DFT results

crystal & symmetry & case & functional & remark & result \\
\hline
ordered Hf0.5Ti0.5O2 & Pmn21 & +2.25% (001) biaxial strain, out-of-plane dimension fixed & DFT (PBEsol) & doubtful & strain energy 15.10 meV per atom \\
thortveitite-type Mg2P2O7 & - & biaxially strained by -1.6% in the (001) plane & DFT (PBEsol) & - & strain energy 3.618 meV per atom; mean in-plane stress σ∥ (positive = tensile) -3.130 GPa \\